Q: What does B3PW91 give for BiYRb$_{2}$Te$_{4}$ (space group P2/m, no. 10)?
A: The calculated electronic band gap is 2.57 eV.

Task: estimate the hybrid DFT (HSE06) result for aluminum antimonide (AlSb) (space group F$\bar{4}$3m, no. 216) (+2% biaxial strain in the (111) plane).
Answer: calculated electronic band gap 1.43 eV
In experiments on unstrained AlSb (F-43m), the band gap is 1.65 eV (indirect).

Q: What does DSH give for AlInN$_{2}$ (space group R$\bar{3}$m, no. 166) (+1.6% biaxial strain in the (11-20) plane)?
A: The calculated electronic band gap is 2.84 eV.
Measurements on Al0.5In0.5N (alloy, wurtzite, P63mc) find an optical gap of 2.56 eV (film, sputtered on sapphire, degenerate n-type 10^20-10^21 cm-3, Burstein-Moss shifted).

Task: estimate the DFT (r2SCAN) result for SnGe$_{2}$C$_{5}$ (space group R3m, no. 160).
Answer: calculated electronic band gap 0.00 eV

Task: estimate the WC result for Au$_{2}$BaSiTe$_{3}$Se (space group P1, no. 1) (+0.8% uniaxial strain along [100]).
Answer: calculated electronic band gap 0.81 eV

Q: What does DFT (PBEsol) give for Al$_{2}$ZnGeN$_{4}$ (space group I$\bar{4}$2m, no. 121)?
A: The calculated electronic band gap is 2.80 eV.

Q: What does DFT (PBEsol) give for VCu$_{2}$LiSe$_{3}$S (space group Cm, no. 8)?
A: The calculated electronic band gap is 0.77 eV.

Q: What does HSE06+D3(BJ) give for 1T-hafnium diselenide (-1% uniaxial strain along [0001])?
A: The calculated electronic band gap is 1.13 eV.
In experiments on unstrained HfSe2 (P-3m1), the band gap is 1.1 eV.

Q: What does HISS give for Heusler AlNi$_{2}$V?
A: The calculated electronic band gap is 0.00 eV.
Experimentally, it has a band gap of 0 eV (Heusler, a metal, no gap).

Task: estimate the r2SCAN+D4 result for LiSr$_{2}$O$_{2}$Br (space group R$\bar{3}$m, no. 166).
Answer: calculated electronic band gap 3.46 eV

Task: estimate the DFT (LDA) result for Zn$_{3}$HfAg$_{2}$ (space group P4/mmm, no. 123) (on the lattice of Mg2HfZn3).
Answer: calculated electronic band gap 0.00 eV

Q: What does DFT (r2SCAN) give for Nb$_{3}$Ta$_{4}$ (space group P6/mmm, no. 191) (-3.6% biaxial strain in the (0001) plane, other dimensions held)?
A: The calculated electronic band gap is 0.00 eV.

Q: What does hybrid DFT (HSE06) give for CdCu$_{2}$GeS$_{2}$Se$_{2}$ (space group Fmm2, no. 42) (-3.6% biaxial strain in the (001) plane)?
A: The calculated electronic band gap is 1.31 eV.

Q: What does HSEsol give for HfCl$_{2}$Br$_{2}$ (space group P2/c, no. 13)?
A: The calculated electronic band gap is 4.56 eV.

Task: estimate the PBEsol+D3(BJ) result for CsClBr$_{6}$ (space group R$\bar{3}$m, no. 166).
Answer: calculated electronic band gap 1.27 eV

Q: What does DFT (PBEsol) give for Cu$_{2}$Ag$_{2}$Ti$_{3}$Zr (space group I4mm, no. 107)?
A: The calculated electronic band gap is 0.00 eV.